First-principles data

compound, space group, functional, volume per atom [Å³ per atom]
Li4YbAs2, R-3m, r2SCAN meta-GGA, 17.5
Cs3AuC4, Pmmm, HSE06 hybrid DFT, 32.4